crystal  symmetry  system  functional  remark  result
Ta2CrCu  Fm-3m  -  DFT (PBEsol)  -  V/N 14.6 Å3/atom
NaInSnO4  I-4  -  HSE06 hybrid DFT  -  calculated lowest direct bandgap 3.497 eV
VSn2Se6  R-3  -  mBEEF  not the ground state; doubtful  D(E) averaged from about 0.2 eV below to about 0.2 eV above E_F 0.518 states/eV per atom
MgHg4STe4  Imm2  -3% uniaxial strain along [001]  HISS  -  calculated lowest direct bandgap 0.695 eV; strain energy per atom 2.392 meV atom⁻¹; uniaxial tensile stress (negative in compression) -0.760 GPa
TiTa5C6  P-3m1  -  optB88-vdW  -  D(E) averaged from about 0.4 eV below to about 0.4 eV above E_F 0.314 states/eV per atom
scandium niobate  Cmc21  ε_biax = +1.6% in the (001) plane  HSE06 hybrid DFT  without LO-TO splitting  top zone-centre optical mode 974 cm^-1
BaSi6N8O  Imm2  under an applied pressure of 6 GPa  HSE06 hybrid DFT  -  calculated lowest direct bandgap 5.707 eV
Ra4S3O  C2/m  -  r²SCAN+D4  -  calculated band gap E_g 2.45 eV